DFT results

| Compound | Symmetry | Case | Theory | Remark | Result |
|---|---|---|---|---|---|
| monoclinic ZnGaInO₄ | P2/m, monoclinic | F interstitial, cation-ordered structure, total magnetic moment 3 μB for q = +2 and 2 μB for q = +1, metastable configuration at q = +1 | HSE | the same atoms are lower as another defect; from an extrapolated curve; such values missed their lab check | relaxation energy (charge +2, from the geometry of charge +1) 0.85 eV; Huang Rhys factor (charge +2, from the geometry of charge +1) 30 |
| antimony–xenon neutral-atom pair in isolation | - | lowest state identified, negative values mean the xenon end is negative | scalar-relativistic r²SCAN | - | dipole moment (3.75 Å apart) 0.41 D; dipole moment (4 Å apart) 0.24 D |
| bare (100)-oriented silicon surface with asymmetric dimers in a primitive (2×2) pattern | - | surface Si atom (bonded to 3 Si, and to C of the adsorbate; 0.4 Å below the adsorbate-free surface's top heavy atom; one of 2 alike) beside intact adsorbed C2H2, at a coverage of 0.85/nm² | r²SCAN+rVV10 | - | shortest bond length Si-Si 2.35 Å; longest bond length Si-Si 2.36 Å; bond length Si-C (to the adsorbate) 1.90 Å |
| two-layer SnS₂ with antiparallel alignment and atomic planes ordered AbC AcB from bottom to top | - | out-of-plane pressure of 2 GPa, stacking labeled bottom to top, anions in uppercase | LDA | not checked against measurements | interlayer spacing between the facing atomic planes 2.539 Å; electrostatic potential step (vacuum above minus below) 52.2 mV; interlayer shear mode of rigid layers 31.3 cm-1; interlayer breathing mode of rigid layers 49.0 cm-1; mean electrostatic potential at the upper layer's atoms minus the lower's 52.7 mV |
| a-InGaZnO (In:Ga:Zn = 5:1:6) | - | O atom (neighbours Ga at 1.85 Å (which has 4 O), Zn at 2.03 Å (4 O), In at 2.12 Å (5 O); 3.22 Å from the defect) at an O vacancy (charge 0; the missing O was bonded to 3 In; nearest metals In at 1.3 Å, In at 2.2 Å, In at 3.0 Å, Zn at 3.3 Å and In at 3.3 Å), 1 eV broadening, energies calibrated against the measured ZnO peak | r²SCAN with a full core hole | such values missed their lab check; a learned potential made the glass; includes a lasting rearrangement of the glass | onset of the O K-edge absorption (where the cross-section reaches 0.25 Mb) 531.75 eV; centroid of the O K-edge absorption (over 528 to 548 eV) 538.15 eV; peak energy of the O K-edge absorption (1st of 4 peaks) 533.7 eV; peak energy of the O K-edge absorption (2nd of 4 peaks) 537.4 eV; peak energy of the O K-edge absorption (3rd of 4 peaks) 539.5 eV; peak energy of the O K-edge absorption (4th of 4 peaks) 544.2 eV |
| wurtzite GaN | P63mc | As on N's site, neutral, 1e20 defects/cm³ | r²SCAN + T-matrix and Boltzmann transport | this method missed its lab check | mean phonon-defect scattering rate (1 THz) 0.075 ns⁻¹; mean phonon-defect scattering rate (1.5 THz) 0.48 ns⁻¹; mean phonon-defect scattering rate (2 THz) 2.2 ns⁻¹; mean phonon-defect scattering rate (3 THz) 59 ns⁻¹; mean phonon-defect scattering rate (4 THz) 81 ns⁻¹; mean phonon-defect scattering rate (6 THz) 55 ns⁻¹ |
| gas-phase dissociation TeCl(OEt) → Te(OEt) + Cl | - | - | r²SCAN-D4//ωB97X-D3(BJ) | not checked against measurements | bond dissociation energy at 0 K 2.77 eV |
| the gas-phase dissociative electron attachment e⁻ + MoS → Mo + S⁻ | - | - | CCSD(T)//ωB97X-D3(BJ) | not checked against measurements | thermochemical threshold energy at 0 K 1.70 eV |